Calculated properties

## ZrSn2Se4(110) surface (Pbam, No. 55)
r2SCAN+rVV10 results
surface energy: 0.2 J/m2

## ZrNbGa (I4/mmm, No. 139)
r2SCAN+rVV10 results
formation energy: -0.5 eV/atom

## K5CuSb2 (R-3m, No. 166)
DFT (r2SCAN) results
volume: 36 Å³/atom

## Hg2SnS2Br2(10-2) surface (P21/c, No. 14)
r2SCAN+rVV10 results
ionization potential: 5.6 eV

## lead sulfide (Pnma, No. 62), Br substitutional on S
the study of a defect (r2SCAN+rVV10, against HSE06's band edges) results
defect's formation energy in mid-gap, under the growth that favours it: -0.17 eV

## SrCu (P63/mmc, No. 194)
optB86b-vdW results
density: 4.14 g/cm³
energy above competing phases: -24 meV/atom
states at Fermi level: 0.54 per eV per atom

## half-Heusler lanthanum platinum bismuthide
rev-vdW-DF2 results
volume: 28 Å³/atom

## orthorhombic CaVO3 (Pnma), (100) surface
DFT (PBEsol) results
surface energy: 1.2 J/m2

## TiPt2 (Immm)
DFT (r2SCAN) results
density: 15.90 g/cm³
energy above competing phases: 43 meV/atom
cohesive energy: 6.29 eV/atom
states at Fermi level: 0.57 per eV per atom

## MnFePd6 (P4/mmm), (112) surface
DFT (r2SCAN) results
work function: 4.8 eV

## Ca7Zr4VO16 (Cm, No. 8)
DFT (r2SCAN) results
formation energy: -3.4 eV/atom

## CaCu2O4 (I41/a)
DFT (r2SCAN) results
remark: no self-trapped carrier was found
electron self-trapping energy: 0.00 eV
self-trapping energy of an electron on a metal or metalloid: 0.00 eV